Simulation summary

Within PBE0-D3(BJ), the gas-phase reaction AsH3 → AsH2 + H is found to have a bond dissociation enthalpy (BDE) at 298 K of 300.9 kJ/mol and a reaction entropy change at 298 K, 1 bar of 117 J/(mol K).
Within ωB97M-V//PBE0-D3(BJ), the gas-phase reaction Mo(CO)5(NMe3) → Mo(CO)4(NMe3) + CO (remark: this method missed its lab check) is found to have a bond dissociation enthalpy (BDE) at 298 K of 139.5 kJ/mol, a ΔG (298 K, 1 bar) of 94 kJ/mol, a ΔG (500 K, 1 bar) of 63 kJ/mol and a ΔG (700 K, 1 bar) of 32 kJ/mol.